compound; system; functional; remark; result
pristine anatase TiO2(101); Cl atom (bonded to Cl) of intact adsorbed Cl2, coverage 0.86 per nm²; PBEsol ΔSCF on r2SCAN+rVV10 geometries; "not checked against measurements; less sure, as electrons probably drifted into a level that the hole pulls down"; core-level Cl 2p3/2 binding-energy shift (relative to Cl bonded to Cl in gaseous Cl2) -1.55 eV
(101) face of alpha-cristobalite SiO2 carrying 4.9 hydroxyls per square nanometre as single silanols; "Cl atom (in Cl2Hf; bonded to Hf; accepting an H bond from O; one of 2 alike) of the adsorbed product of the step O-HfCl3* + H → O-HfCl2* + HCl (earlier: HfCl4 binds at O-H and loses Cl as HCl), coverage 0.61 per nm²"; HSE06 ΔSCF on r2SCAN+rVV10 geometries; "not checked against measurements; the product may have lower forms"; core-level Cl 2p3/2 binding-energy shift (relative to Cl bonded to Hf in gaseous HfCl4) -1.81 eV
bare GaN(10-10) surface; "Cl atom (bonded to Zr, and to Ga of the surface; one of 4 alike) of intact adsorbed ZrCl4, coverage 1.01 per nm²"; PBEsol ΔSCF on r2SCAN+rVV10 geometries; not checked against measurements; core-level Cl 2p3/2 binding-energy shift (relative to Cl bonded to Zr in gaseous ZrCl4) -1.88 eV
bare CoSi2(111), ending in a Si-Co-Si trilayer; Cl atom (bonded to Si of the surface) of reacted WOCl4 (split into Cl2OW (on Co and Si), Cl (on Si) and Cl (on Co and Si)), coverage 0.91 per nm²; PBEsol ΔSCF on r2SCAN+rVV10 geometries; "not checked against measurements; other products may be lower"; core-level Cl 2p3/2 binding-energy shift (relative to Cl bonded to W in gaseous WOCl4, after adding the adsorbate-free surface's work function) -1.74 eV
bare Co(0001) surface; "Cl atom (bonded to 3 Co of the surface; one of 4 alike) of reacted GeCl4 (split into Ge (on Co) and 4 × Cl (on Co)), coverage 1.19 per nm²"; r2SCAN ΔSCF on r2SCAN+rVV10 geometries; "not checked against measurements; other products may be lower"; "core-level Cl 2p3/2 binding-energy shift (relative to Cl bonded to Ge in gaseous GeCl4, after adding the adsorbate-free surface's work function) -2.88 eV; initial-state part of the Cl 2p3/2 shift (relative to Cl bonded to Ge in gaseous GeCl4, after adding the adsorbate-free surface's work function) 0.11 eV; final-state (screening) part of the Cl 2p3/2 shift (relative to Cl bonded to Ge in gaseous GeCl4, after adding the adsorbate-free surface's work function) -2.99 eV"
bare RuAl(110) surface; "Cl atom (bonded to Nb, and to Ru of the surface; one of 4 alike) of intact adsorbed NbCl5, coverage 1.00 per nm²"; PBEsol ΔSCF on r2SCAN+rVV10 geometries; "not checked against measurements; at best metastable, as a reacted form is lower"; core-level Cl 2p3/2 binding-energy shift (relative to Cl bonded to Nb in gaseous NbCl5, a mean over 5 such atoms, after adding the adsorbate-free surface's work function) -2.38 eV
Si(100)-(2×1), with one F on each dimer atom; "Cl atom (bonded to Al; Cl-Al 2.12 Å; one of 2 alike) of intact adsorbed AlCl3, coverage 0.85 per nm²"; r2SCAN ΔSCF on r2SCAN+rVV10 geometries; "not checked against measurements; at best metastable, as a reacted form is lower"; "core-level Cl 2p3/2 binding-energy shift (relative to Cl bonded to Al in gaseous AlCl3) -1.48 eV; initial-state part of the Cl 2p3/2 shift (relative to Cl bonded to Al in gaseous AlCl3) 0.32 eV; final-state (screening) part of the Cl 2p3/2 shift (relative to Cl bonded to Al in gaseous AlCl3) -1.80 eV"
bare Si0.5Ge0.5(100), with buckled dimers (p(2×2)); Cl atom (bonded to Mo) of intact adsorbed MoO2Cl2, coverage 0.82 per nm²; HSE06 ΔSCF on r2SCAN+rVV10 geometries; "not checked against measurements; one random arrangement of the alloy; at best metastable, as a reacted form is lower; less sure, as electrons probably drifted into a level that the hole pulls down"; core-level Cl 2p3/2 binding-energy shift (relative to Cl bonded to Mo in gaseous MoO2Cl2) -3.21 eV
clean amorphous Al2O3 surface; Cl atom (bonded to B) of intact adsorbed BCl3, coverage 0.90 per nm²; PBEsol ΔSCF on r2SCAN+rVV10 geometries; "not checked against measurements; one small patch, and a learned potential made the glass; at best metastable, as a reacted form is lower; a bond of the surface opens"; core-level Cl 2p3/2 binding-energy shift (relative to Cl bonded to B in gaseous BCl3) -1.71 eV
hydroxylated monoclinic HfO2(001) surface (7.6 bridging OH/nm²); Cl atom (bonded to Hf, and to Hf of the surface) of intact adsorbed HfCl4, coverage 0.95 per nm²; PBEsol ΔSCF on r2SCAN+rVV10 geometries; "not checked against measurements; partly dissociated, with a bond stretched by over 18%"; core-level Cl 2p3/2 binding-energy shift (relative to Cl bonded to Hf in gaseous HfCl4) -2.78 eV
bare β-Si3N4(10-10); Cl atom (bonded to H, and to Si of the surface) of intact adsorbed HCl, coverage 0.76 per nm²; PBEsol ΔSCF on r2SCAN+rVV10 geometries; "not checked against measurements; at best metastable, as a reacted form is lower; less sure, as electrons probably drifted into a level that the hole pulls down"; core-level Cl 2p3/2 binding-energy shift (relative to Cl bonded to H in gaseous HCl) 0.59 eV
(2×2)-O/Ru(0001) (0.25 ML, hcp hollow); "Cl atom (bonded to Ta, and to Ru of the surface; one of 2 alike) of intact adsorbed TaCl5, coverage 0.99 per nm²"; PBEsol ΔSCF on r2SCAN+rVV10 geometries; not checked against measurements; core-level Cl 2p3/2 binding-energy shift (relative to Cl bonded to Ta in gaseous TaCl5, a mean over 5 such atoms, after adding the adsorbate-free surface's work function) -1.82 eV
hydroxyl-covered hexagonal La2O3(0001) bearing 10.0 OH groups per square nanometer; "Cl atom (in Cl5Si2; bonded to Si; accepting an H bond from O; one of 4 alike) of the adsorbed product of the step O-H* + Si2Cl6 → O-Si(SiCl3)Cl2* + HCl (SiCl3 = trichlorosilyl), coverage 0.83 per nm²"; r2SCAN ΔSCF on r2SCAN+rVV10 geometries; "not checked against measurements; one of several forms of this termination; the surface is metastable, as it has a lower form; the product may have lower forms; a little less sure, as it converged slowly"; "core-level Cl 2p3/2 binding-energy shift (relative to Cl bonded to Si in gaseous Si2Cl6) -3.35 eV; final-state (screening) part of the Cl 2p3/2 shift (relative to Cl bonded to Si in gaseous Si2Cl6) -1.05 eV"
clean C54 TiSi2(001) surface; "Cl atom (bonded to Ti of the surface; one of 3 alike) of reacted PCl3 (split into P (on Si and Ti) and 3 × Cl (on Ti)), coverage 0.64 per nm²"; RPBE ΔSCF on r2SCAN+rVV10 geometries; "not checked against measurements; the thin slab distorts; the surface is metastable, as it has a lower form; other products may be lower"; core-level Cl 2p3/2 binding-energy shift (relative to Cl bonded to P in gaseous PCl3, after adding the adsorbate-free surface's work function) -4.76 eV
bare Ta(110) surface; "Cl atom (in Cl3Ta; bonded to Ta) of reacted TaCl5 (split into Cl3Ta (on Ta) and 2 × Cl (on Ta)), coverage 0.81 per nm²"; RPBE ΔSCF on r2SCAN+rVV10 geometries; "not checked against measurements; other products may be lower"; core-level Cl 2p3/2 binding-energy shift (relative to Cl bonded to Ta in gaseous TaCl5, a mean over 5 such atoms, after adding the adsorbate-free surface's work function) -2.52 eV
bare Pt(111); "Cl atom (in Cl3Ti; bonded to Ti, and to Pt of the surface; one of 2 alike) of the adsorbed product of the step TiCl4 → TiCl3* + Cl*, coverage 0.94 per nm²"; RPBE ΔSCF on r2SCAN+rVV10 geometries; "not checked against measurements; the program warned about the relaxation's electronic state; the product may have lower forms"; core-level Cl 2p3/2 binding-energy shift (relative to Cl bonded to Ti in gaseous TiCl4, after adding the adsorbate-free surface's work function) -2.17 eV
bare Cu2O(111) surface; "Cl atom (bonded to 2 Cu of the surface; one of 2 alike) of reacted Si2Cl6 (split into Cl4Si2 (on Cu and O) and 2 × Cl (on Cu)), coverage 0.81 per nm²"; HSE06 ΔSCF on r2SCAN+rVV10 geometries; "not checked against measurements; another termination may be more stable; the surface is metastable, as it has a lower form; other products may be lower"; core-level Cl 2p3/2 binding-energy shift (relative to Cl bonded to Si in gaseous Si2Cl6) -3.57 eV
a-Si2N2O with 1.7 NH2/nm², 3.4 OH/nm² and 3.4 NH/nm²; "Cl atom (bonded to Zr; one of 4 alike) of intact adsorbed ZrCl4, coverage 0.85 per nm²"; HSE06 ΔSCF on r2SCAN+rVV10 geometries; "not checked against measurements; one small patch, and a learned potential made the glass; the surface is metastable, as it has a lower form"; core-level Cl 2p3/2 binding-energy shift (relative to Cl bonded to Zr in gaseous ZrCl4) -2.39 eV
Ir(111) with a quarter monolayer of O adsorbed at fcc hollows in a (2×2) pattern; "Cl atom (in Cl4Mo; bonded to Mo, and to Ir of the surface; Cl-Mo 2.50 Å, Cl-surface Ir 2.40 Å; one of 2 alike) of reacted MoCl5 (split into Cl4Mo (on Ir and O) and Cl (on Ir)), coverage 0.98 per nm²"; PBEsol ΔSCF on r2SCAN+rVV10 geometries; "not checked against measurements; other products may be lower"; core-level Cl 2p3/2 binding-energy shift (relative to Cl bonded to H in gaseous HCl, after adding the adsorbate-free surface's work function) -3.41 eV
bare TiN(100); Cl atom (bonded to Ta) of intact adsorbed TaCl5, coverage 0.86 per nm²; r2SCAN ΔSCF on r2SCAN+rVV10 geometries; "not checked against measurements; a charge-transfer final state, so the main line may lie higher"; "core-level Cl 2p3/2 binding-energy shift (relative to Cl bonded to Ta in gaseous TaCl5, a mean over 5 such atoms, after adding the adsorbate-free surface's work function) -5.32 eV; final-state (screening) part of the Cl 2p3/2 shift (relative to Cl bonded to Ta in gaseous TaCl5, a mean over 5 such atoms, after adding the adsorbate-free surface's work function) -1.81 eV"
AlN(10-10) surface with every topmost Al capped by one OH and every topmost N by one H; "Cl atom (bonded to Mo; one of 2 alike) of intact adsorbed MoO2Cl2, coverage 1.08 per nm²"; HSE06 ΔSCF on r2SCAN+rVV10 geometries; "not checked against measurements; the surface is metastable, as it has a lower form"; core-level Cl 2p3/2 binding-energy shift (relative to Cl bonded to Mo in gaseous MoO2Cl2) -3.11 eV
hydroxylated monoclinic ZrO2(-111) surface (4.5 bridging OH/nm²); "Cl atom (in HCl; bonded to H, and to Zr of the surface; accepting an H bond from O, donating an H bond to O) of reacted SOCl2 (split into OS (on O and Zr), HCl (with H from the slab, on Zr) and Cl (on Zr)), coverage 0.75 per nm²"; HSE06 ΔSCF on r2SCAN+rVV10 geometries; "not checked against measurements; other products may be lower"; core-level Cl 2p3/2 binding-energy shift (relative to Cl bonded to S in gaseous SOCl2) -1.50 eV
bare Rh(111); Cl atom (bonded to 3 Rh of the surface) of the adsorbed product of the step SiCl4 → SiCl3* + Cl*, coverage 1.01 per nm²; PBEsol ΔSCF on r2SCAN+rVV10 geometries; "not checked against measurements; the product may have lower forms"; core-level Cl 2p3/2 binding-energy shift (relative to Cl bonded to Si in gaseous SiCl4, after adding the adsorbate-free surface's work function) -2.71 eV
gaseous germanium dichloride (GeCl2); "Cl atom (bonded to Ge; one of 2 alike), isolated molecule"; all-electron r2SCAN ΔSCF on r2SCAN+rVV10 geometries; -; core-level Cl 2p3/2 binding-energy shift (relative to Cl bonded to H in gaseous HCl) -1.71 eV